Computed values

Within PET-OMAD-S (machine-learned potential), HfTiS4 [Pc, No. 7] is found to have a volume of 18.5 Å³/atom.